Calculations on a Li dopant on a Zn site (site 2 of 5) in MgZn$_{5}$S$_{3}$Te$_{3}$ [Pm] (1 in 10) with PET-OMat-S+D3(BJ) (machine-learned potential) yield a substitution energy E$_{sub}$ of -0.42 eV.
Calculations on a P dopant on a Te site in Bi$_{2}$TeI [R$\bar{3}$m] (1 in 8) with PBE+D3(BJ) yield a substitution energy E$_{sub}$ of 0.79 eV.
Calculations on a Ge dopant on a Si site in Ta$_{6}$AlSiC$_{4}$ [P$\bar{6}$m2] (1 in 4) with PET-OMAD-S (machine-learned potential) yield a substitution energy E$_{sub}$ of 0.25 eV.
Calculations on an In dopant on an Au site (next to 6 Ga and 3 Zn) in AuZnGa [P31m] (1 in 9) with DFT (PBEsol) yield a substitution energy E$_{sub}$ of 1.41 eV.
Calculations on Cd substituting for Sn in IrSn2 [Fm-3m] (1 in 16) with DFT (PBE) (remark: doubtful: it includes the strain energy of another functional's geometry) yield a substitution energy E$_{sub}$ of 0.40 eV.
Calculations on In substituting for Sn in kesterite Cu2ZnSnSe4 [I-4] (1 in 4) with optB88-vdW (remark: doubtful: it includes the strain energy of another functional's geometry) yield a substitution energy E$_{sub}$ of -0.33 eV.
Calculations on In substituting for Mg in wurtzite MgTe [P63mc] (1 in 18) with DFT-LDA (remark: doubtful: it includes the strain energy of another functional's geometry) yield a substitution energy E$_{sub}$ of 2.02 eV.
Calculations on a Hf dopant on a La site in LaYAl$_{2}$O$_{6}$ [R32] (1 in 4) with DFT (PBE) yield a substitution energy E$_{sub}$ of 3.99 eV.
With optB88-vdW, we obtain for P substituting for Se in SbSeI [Pnma] (1 in 8) (remark: doubtful: it includes the strain energy of another functional's geometry) a substitution energy E$_{sub}$ of 1.69 eV.
Calculations on a Pb dopant on an Al site (next to 8 Al and 4 Mg) in MgAl$_{3}$ [Cmmm] (1 in 24) with DFT (PBEsol) yield a substitution energy E$_{sub}$ of 0.65 eV.
Calculations on a substitutional O dopant in rhombohedral graphite (C) (1 in 32) with MACE-MPA-0 (machine-learned potential) (remark: doubtful: it includes the strain energy of another functional's geometry) yield a substitution energy E$_{sub}$ of 2.75 eV.
Calculations on a N dopant on an O site (next to 6 Mg) in ordered Mg$_{0.75}$Cd$_{0.125}$Zn$_{0.125}$O [P4/mmm] (1 in 16) with PBE+D3(BJ) (remark: doubtful: it includes the strain energy of another functional's geometry) yield a substitution energy E$_{sub}$ of 5.19 eV.
With MACE-MPA-0 (machine-learned potential), we obtain for an Au dopant on a Pt site in W$_{6}$RhPt [P4/mmm] (1 in 4) a substitution energy E$_{sub}$ of 1.37 eV.
Calculations on a C dopant on a N site (next to 3 Sn and 1 Zn) in ZnSnN$_{2}$ [R3m] (1 in 14) with SevenNet-0 (machine-learned potential) yield a substitution energy E$_{sub}$ of 2.11 eV.
Calculations on a Sn dopant on an Al site in TaRu$_{2}$Al [P4/mmm] (1 in 8) with r2SCAN meta-GGA (remark: doubtful: it includes the strain energy of another functional's geometry) yield a substitution energy E$_{sub}$ of 2.05 eV.
With r2SCAN meta-GGA, we obtain for O substituting for N (site 2 of 7) in Y3Sc2Al2N7 [R3m] (1 in 21) (remark: doubtful) a substitution energy E$_{sub}$ of -2.88 eV.
Calculations on Ag substituting for Cu in fluorite-type Al2Cu [Fm-3m] (1 in 8) with DFT (PBEsol) yield a substitution energy E$_{sub}$ of 0.53 eV.
Calculations on a S dopant on a Se site in In$_{2}$Fe$_{2}$CSe [P4mm] (1 in 4) with DFT (PBEsol) yield a substitution energy E$_{sub}$ of -0.39 eV.
Calculations on Re substituting for Mo in HfMo2 [Fd-3m] (1 in 16) with DFT (PBEsol) yield a substitution energy E$_{sub}$ of -0.44 eV.
Calculations on C substituting for N (next to 3 Sn) in Sn3Ge3N8 [R3] (1 in 16) with SevenNet-0 (machine-learned potential) yield a substitution energy E$_{sub}$ of 2.61 eV.
With r2SCAN meta-GGA, we obtain for Au substituting for Ni in RuCoNi2Si8 [P4/mmm] (1 in 4) (remark: doubtful: it includes the strain energy of another functional's geometry) a substitution energy E$_{sub}$ of 1.89 eV.
With DFT (PBEsol), we obtain for S substituting for N (next to 6 Zr) in HfZr3N4 [Pm-3m] (1 in 32) (remark: doubtful) a substitution energy E$_{sub}$ of 2.52 eV.
Calculations on Cd substituting for In in InGa3Se3S [P3m1] (under +2% of biaxial strain in the (0001) plane (on the ordered crystal's own axes), 1 in 4) with revPBE+D3(BJ) (remark: doubtful: it includes the strain energy of another functional's geometry) yield a substitution energy E$_{sub}$ of 0.92 eV.
Calculations on a Sb dopant on a Mo site in TiNb$_{2}$MoN$_{4}$ [P$\bar{6}$m2] (1 in 4) with r2SCAN+rVV10 (remark: doubtful: it includes the strain energy of another functional's geometry) yield a substitution energy E$_{sub}$ of 5.35 eV.